Computed values

ωB97X-D3(BJ) predicts that the gas-phase ligand exchange NiCp(NO) + AlCl3 → NiCl(NO) + AlCpCl2 (remark: spin-contaminated) has a ΔS_rxn at 298 K and 1 bar of 26.2 J/(mol K) and a zero-point energy correction to the reaction enthalpy of -0.7 kJ/mol. a collision-limit estimate on ωB97M(2)//PBE0-D3(BJ) gives the gas-phase reaction B(SiH3)3 → B(SiH3)2 + SiH3 (remark: not checked against measurements) a log10 k∞ (s⁻¹), upper bound, 200 °C of -19.1, a log10 k∞ (s⁻¹), upper bound, 300 °C of -12.5 and a log10 k∞ (s⁻¹), upper bound, 400 °C of -7.9. LAK on r²SCAN geometries gives a Ga atom (neighbours O at 1.80, 1.87 and 1.96 Å; nearest metal Ga at 2.86 Å; 4.01 Å from the defect) with the most spin in its sphere at an O vacancy holding one H (charge 0; as H on metal; the missing O was bonded to 2 In and 2 Ga; nearest metals Ga at 1.7 Å, Ga at 2.3 Å, In at 2.4 Å, In at 2.6 Å and Ga at 3.6 Å) in In-Ga-O in the amorphous phase (In:Ga at. ratio 1:2) (remark: not checked against measurements; a learned potential made the glass; it may ionize in a larger cell; the isotropic part lacks core polarization; this form is never the stable one in HSE06) a ⁶⁹Ga isotropic hyperfine coupling constant of 3217 MHz, a smallest-magnitude principal value of the ⁶⁹Ga hyperfine tensor of 3149 MHz, a gallium-69 principal hyperfine parameter A of intermediate magnitude of 3151 MHz and a ⁶⁹Ga HFC tensor principal value of greatest magnitude of 3352 MHz. RPBE on rescaled PBEsol geometries predicts that a free-standing 2.2 nm thick (111) film of Ni (space group Fm-3m) (11 atomic layers, 300 K, current along [10-1]) (remark: not checked against measurements) has a ballistic conductance per unit width of 44.4 G₀/nm, a ballistic Landauer conductance per cross-sectional area G/A of 1.53 ×10¹⁵ S/m², a Sharvin conductance per unit area relative to the bulk value of 0.875, a σ/σ_bulk in the constant relaxation time approximation with τ = τ_bulk of 0.838 and a percentage of ballistic conductance carried by majority-spin electrons of 33 %.